Task: estimate the r2SCAN result for Ag₆Ge₂O₇ (space group P2₁).
Answer: formation energy from the elements -0.8 eV/atom

Q: What does r²SCAN+rVV10 give for Sm(IO₃)₃·2H₂O (space group P1̄)?
A: The in-plane conduction-band effective mass is 2.2 m_e, the electron DOS mass m_de is 2.6 m_e, the N_c at 300 K is 1e+20 per cm³, the energy separation to the next conduction band is 0.20 eV, the hole effective mass m_p* is 6.7 m_e and the effective hole mass in the layer plane is 6.2 m_e.

Task: estimate the r2SCAN result for La₂MoN₃ (space group Immm).
Answer: interband imaginary permittivity ε″ at 3 eV 6.5 and interband imaginary permittivity ε″ at 5 eV 7.2

Q: What does r²SCAN+rVV10 give for Rb₂In₂Sb₃ (space group P2₁/c)?
A: The number of 4p electrons per rubidium atom in filled states is 6.0, the DOS-weighted average of E − E_VBM over occupied Rb 4p states is -11.95 eV, the number of 5s electrons per indium atom in filled states is 1.2, the DOS-weighted average of E − E_VBM over occupied In 5s states is -5.41 eV, the number of 5p electrons per indium atom in filled states is 1.9 and the number of 5s electrons per antimony atom in filled states is 1.6.

Q: What does r2SCAN give for Zr₂Ni₂Sb (space group P4/mbm)?
A: The modulus of elasticity in shear is 59.7 GPa, the E is 158 GPa, the Poisson coefficient is 0.32, the mass density is 8.16 g/cm^3, the inverse volume compressibility is 145 GPa and the universal anisotropic index is 0.35.

Task: estimate the r²SCAN shifted to the HSE06 gap result for PaPuO₄ (space group R3̄m).
Answer: static refractive index n(0) 2.43, optical dielectric constant 5.91, n(589 nm) 3.07, long-wavelength birefringence 0.258, refractive-index anisotropy at 589 nm 0.673 and lowest photon energy with direct absorption coefficient α_dir ≥ 1 μm⁻¹ 2.04 eV

Q: What does r2SCAN give for YMg2Pd4Sn (space group R-3m)?
A: The interband imaginary permittivity ε″ at 0.5 eV is 79, the interband imaginary permittivity ε″ at 0.75 eV is 41, the interband imaginary permittivity ε″ at 1 eV is 31, the interband imaginary permittivity ε″ at 1.25 eV is 22, the interband imaginary permittivity ε″ at 1.5 eV is 24 and the interband imaginary permittivity ε″ at 2 eV is 12.

Task: estimate the r2SCAN result for Sc₃NiIr (space group Pmmn).
Answer: mean Bader atomic volume of scandium 12.1 Å^3, mean Bader atomic volume of nickel 24.2 Å^3 and mean Bader atomic volume of iridium 31.6 Å^3

Q: What does r2SCAN give for Sr2FeIr2 (space group Immm)?
A: The net magnetization is 0.1 μB per atom.

Q: What does r2SCAN give for Pd₂InO₄ (space group I4₁/a)?
A: The unscreened Drude plasma frequency ħω_p is 3.10 eV, the lowest bare plasma energy over all polarisations is 0.40 eV, the solar energy absorption of an opaque layer is 68 %, the T_vis of a 10 nm film is 68 %, the spectral width of the hyperbolic regime is 0.81 eV and the average interband ε₂ between 800 and 2500 nm is 2.6.

Task: estimate the r2SCAN result for KZr₂F₈ (space group C2/m).
Answer: V_zz(K) 0.16 ×10²¹ V/m², EFG asymmetry parameter η at the K site 0.40, magnitude of the K quadrupole coupling constant 0.227 MHz, highest NQR transition frequency for K 0.117 MHz, V_zz(Zr) -1.95 ×10²¹ V/m² and EFG asymmetry parameter η at the Zr site 0.77

Task: estimate the r2SCAN result for CaY₄Pt₅ (space group P4/mmm) (remark: metallic, and in good metals electrons carry most of the heat).
Answer: ratio of bulk modulus to shear modulus 2.63, compressional wave velocity 3.82 km/s, speed of sound (transverse waves) 1.92 km/s, mean sound speed 2.15 km/s, θ_D 231 K and minimum lattice contribution to the thermal conductivity 0.56 W m-1 K-1